First-principles data

formula	symmetry	case	functional	remark	l = 1 component of the spin population in the atom's PAW sphere [electrons]
ordered Hf0.5Zr0.5O2	Pc	complex of strontium incorporated on the hafnium sublattice and nitrogen incorporated on the oxygen sublattice, polar orthorhombic phase, Hf and Zr in alternate (001) planes, charge 0, spin 1/2, on the O site with 2 Hf and 1 Zr at a mean 2.11 Å, about C1 symmetry, nucleus: O with 2 Zr at 2.06 to 2.18 Å and 1 Hf at 2.13 Å, 2.68 Å from the atom with the most spin	HSE06 hybrid DFT	-	0.023
monoclinic Ga2O3	-	complex of fluorine incorporated on the oxygen sublattice and beryllium incorporated on the gallium sublattice, charge +1, spin 1/2, on the Ga site with 4 O at a mean 1.84 Å and the O site with 3 Ga at a mean 1.91 Å, about C1 symmetry, nucleus: O with 3 Ga at 1.87 to 1.99 Å, 2.43 Å from the atom with the most spin	HSE06 hybrid DFT	-	0.181
monoclinic ZrO2	P2_1/c	tin incorporated on the zirconium sublattice, charge -1, spin 1/2, about C1 symmetry, nucleus: O with 3 Zr at 2.12 to 2.21 Å, 2.53 Å from the atom with the most spin	HSE06 hybrid DFT	this charge is never the stable one	0.024
GaN	-	complex of the lithium interstitial and cadmium incorporated on the gallium sublattice, charge +1, spin 1/2, about Cs symmetry, nucleus: N with 4 Ga at 1.94 to 1.95 Å, 2.98 Å from the atom with the most spin, mean of 2 alike	HSE06 hybrid DFT	-	0.049
α-quartz SiO2	P3221	S on O's site next to interstitial Cu, charge 0, spin 1/2, about C1 symmetry, nucleus: O with 2 Si at 1.62 to 1.63 Å, 4.48 Å from the atom with the most spin	HSE06 hybrid DFT	this charge is never the stable one	0.009
alpha-Al2O3	R-3c	Ge on Al's site next to interstitial O, charge 0, spin 1/2, about C1 symmetry, nucleus: O with 4 Al at 1.82 to 1.99 Å, 2.16 Å from the atom with the most spin	HSE06 hybrid DFT	this charge is never the stable one	0.036
HfO2	Pca2_1	complex of an oxygen-site vacancy and zirconium incorporated on the hafnium sublattice, charge -1, spin 1/2, on the O site with 4 Hf at a mean 2.18 Å, about C1 symmetry, nucleus: O with 2 Hf at 2.01 to 2.08 Å and 1 Zr at 2.21 Å, 2.21 Å from the atom with the most spin	HSE06 hybrid DFT	the electron may be partly the host's own	0.014
AlN	-	complex of zirconium incorporated on the aluminum sublattice and magnesium incorporated on the aluminum sublattice, charge +1, spin 1/2, about Cs symmetry, nucleus: N with 4 Al at 1.89 Å, 2.89 Å from the atom with the most spin, mean of 2 alike	HSE06 hybrid DFT	-	0.045
h-BN	P6_3/mmc	complex of oxygen incorporated on the nitrogen sublattice and carbon incorporated on the nitrogen sublattice, at the measured lattice, charge +1, spin 1/2, about Cs symmetry, nucleus: N with 3 B at 1.42 to 1.46 Å, 2.52 Å from the atom with the most spin	HSE06 hybrid DFT	-	0.020
zircon-type HfSiO4	-	antimony incorporated on the hafnium sublattice, charge -2, spin 1/2, about D2d symmetry, nucleus: O with 1 Si at 1.61 Å, 1 Hf at 2.13 Å and 1 Sb at 2.25 Å, 2.25 Å from the atom with the most spin, mean of 4 alike	HSE06 hybrid DFT	this charge is never the stable one	0.001
tetragonal SrTiO3	I4/mcm	Zn on Ti's site, charge -1, spin 1/2, about C1 symmetry, nucleus: O with 2 Ti at 1.98 to 2.10 Å and 3 Sr at 2.70 to 2.80 Å, 2.34 Å from the atom with the most spin	HSE06 hybrid DFT	this charge is never the stable one; some of the distortion may be the host's own	0.355
MgO	-	complex of gallium incorporated on the magnesium sublattice and gallium incorporated on the magnesium sublattice, charge +1, spin 1/2, about C2v symmetry, nucleus: O with 1 Ga at 2.07 Å and 5 Mg at 2.09 to 2.13 Å, 2.07 Å from the atom with the most spin, mean of 2 alike	HSE06 hybrid DFT	this charge is never the stable one	0.044
β-Si3N4	P63/m	Al on Si's site next to Mg on Si's site, charge 0, spin 1/2, about C1 symmetry, nucleus: N with 2 Si at 1.73 Å and 1 Mg at 2.05 Å, with the most spin	HSE06 hybrid DFT	-	0.461
zinc-blende GaAs	F-43m	Be on Ga's site next to O on As's site, charge -1, spin 1/2, about Cs symmetry, nucleus: O with 1 Be at 1.62 Å and 2 Ga at 2.02 Å, part of the defect, 3.08 Å from the atom with the most spin	HSE06 hybrid DFT	this charge is never the stable one	0.033
quartz-type GeO2	-	complex of the hydrogen interstitial and hafnium incorporated on the germanium sublattice, charge 0, spin 1/2, about C1 symmetry, nucleus: O with 2 Ge at 1.73 to 1.78 Å, 1.78 Å from the atom with the most spin	HSE06 hybrid DFT	this charge is never the stable one	0.016
ZnO	-	rhenium incorporated on the zinc sublattice, charge +2, spin 3/2, about Cs symmetry, nucleus: O with 1 Re at 1.92 Å and 3 Zn at 2.03 to 2.15 Å, 1.92 Å from the atom with the most spin	HSE06 hybrid DFT	-	0.047
cubic Y2O3	Ia-3	complex of the hydrogen interstitial and nitrogen incorporated on the oxygen sublattice, charge +1, spin 1/2, about C1 symmetry, nucleus: O with 4 Y at 2.19 to 2.31 Å, 4.55 Å from the atom with the most spin	HSE06 hybrid DFT	this charge is never the stable one	0.022
ZrSiO4	I41/amd	Al on Si's site, charge +1, spin 1, about C2 symmetry, nucleus: O with 1 Si at 1.63 Å and 2 Zr at 2.15 to 2.28 Å, 2.78 Å from the atom with the most spin, mean of 2 alike	HSE06 hybrid DFT	a lower, rearranged state exists	0.021
InGaZnO4	P2/m	interstitial N, Ga and Zn ordered in rows, charge 0, spin 1/2, about Cs symmetry, nucleus: O with 1 Zn at 1.99 Å and 3 In at 2.13 to 2.18 Å, 3.84 Å from the atom with the most spin, mean of 2 alike	HSE06 hybrid DFT	-	0.006